When Pb2ZrTiO6 (lead zirconium titanium oxide) (space group P4mm) (-2% (001) biaxial strain) is calculated with mBJ, the computed direct gap Eg,dir is 3.814 eV. We ran r2SCAN on InB4N5 (space group R3m) and found that its ρ is 4.958 g cm⁻³, its nearest-neighbor distance averaged over all atoms is 1.637 Å, its cell parameter a is 2.608 Å and its lattice constant c is 38.91 Å. We ran PBEsol on Al3PAs2 (space group Imm2) (uniaxially strained by +2% along [010]) and found that its lowest optical-branch frequency at the BZ center (negative for an imaginary mode) is 93.71 cm-1, its average ε∞ is 9.158 and its orientationally averaged refractive index in the long-wavelength limit is 3.026. When a two-dimensional crystal of TiSeTe (lattice fixed to that of MoSeTe) is calculated with PBEsol, the density of states N(E) averaged over approximately EF ± 0.2 eV is 0.829 states/eV per atom.